According to r2SCAN meta-GGA, Be3 Mn2 Ni1 in P6_3/mmc has a calculated density of 5.42 g cm⁻³, a signed distance to the hull of all other phases (positive above) of -58 meV/atom, an E_coh of 4.09 eV/atom and a density of states at the Fermi level of 0.04 per eV per atom.

According to r²SCAN+rVV10, Hf4 Nb2 O13 in P1 has a total magnetic moment per atom of 0.00 μ_B/atom.

At the GGA-PBE level, Ba2 O6 Ru1 in Fm-3m shows a calculated VBM–CBM gap of 0.33 eV.

According to r2SCAN meta-GGA, As1 C1 V3 in Cmcm has a G of 86 GPa and a Young's modulus of 225 GPa.